tetragonal gadolinium oxybromide (GdOBr) [P4/nmm, #129] by r²SCAN+rVV10 => specific isochoric heat capacity c$_{v}$ at T = 298 K 0.259 J/g·K
rhombohedral Sb$_{2}$TeSe$_{2}$ [R$\bar{3}$m, #166] by r²SCAN+rVV10 => slope of ω(P) for the highest-energy phonon 2.7 cm-1/GPa, γ$_{i}$ of the highest-frequency mode 0.44, min. Grüneisen γ (modes ≥ 50 cm-1) 0.24, modulus of volume elasticity 31 GPa